Simulation summary

- YCo2SiB in I4mm: DFT (r2SCAN) states at the Fermi level per eV per atom of its element (Y 4d) 0.55, states at the Fermi level per eV per atom of its element (Co 3d) 0.46, states at the Fermi level per eV per atom of its element (Si 3p) 0.22, states at the Fermi level per eV per atom of its element (B 2p) 0.11
- Gd7CoI12 in P1: r²SCAN+rVV10 other spins edge below the valence band top 0.55 eV, other spins edge above the conduction band bottom 0.06 eV
- C12H16CuN2O8 in P-1: r²SCAN+rVV10 bulk over shear modulus 3.26, longitudinal sound speed 4.68 km/s, transverse sound speed 2.18 km/s, mean sound speed 2.46 km/s, Debye temperature 358 K, minimum lattice thermal conductivity 1.2 W/(m K)
- Ba2Bi2CuMgF14 in C2/c: r²SCAN+U quadrupole coupling size (Bi) 164 MHz, highest NQR line (Bi) 26.2 MHz, field gradient Vzz (Cu) -22.5 ×10²¹ V/m², field gradient's asymmetry (Cu) 0.06, quadrupole coupling size (Cu) 120 MHz, highest NQR line (Cu) 59.8 MHz
- BaAgNpO5 in C2/c: r²SCAN shifted to the HSE06 gap + SOC refractive index at 589 nm (at 15° from a) 2.26, refractive index at 589 nm (at 41° from c) 2.40, refractive index at 589 nm (along b) 2.44
- ordered K1.5Na1.5NO4 in Pbcn: DFT (r2SCAN) distance to the next valence band 0.00 eV
- Ba2ScIrO6 in Fm-3m: DFT (r2SCAN) shear modulus 92.9 GPa, Young's modulus 234 GPa, Poisson ratio 0.26, density 7.47 g/cm³, hydrostatic bulk modulus 164 GPa, universal anisotropy index 0.03
- Nd2Bi in I4/mmm: r²SCAN+rVV10 states at the Fermi level per eV per atom of its element (Nd 5d) 1.09, states at the Fermi level per eV per atom of its element (Bi 6s) 0.007, states at the Fermi level per eV per atom of its element (Bi 6p) 0.079